Simulation summary

LAK on r²SCAN geometries run on InGaZnO4 (amorphous), Ga atom (bonded to 4 O; 3.51 Å from the defect) at interstitial H (charge -1; as H on metal; nearest metals Zn at 1.6 Å, Zn at 1.7 Å, Ga at 2.5 Å, Ga at 2.8 Å and In at 3.5 Å) (remark: such values missed their lab check; a learned potential made the glass; usually not the lowest form at this charge; includes a lasting rearrangement of the glass) finished: ⁷¹Ga quadrupolar coupling constant C_Q = 17.9 MHz